Simulation summary

Cr(CO)<sub>6</sub> on the 0.25 ML hcp-O (2×2) precovered Ru(0001) surface, molecular adsorption, coverage 0.99 nm⁻² by rev-vdW-DF2 (remark: at best metastable, as a reacted form is lower in r2SCAN+rVV10) → shortest bond from adsorbate Cr to surface Ru 2.74 Å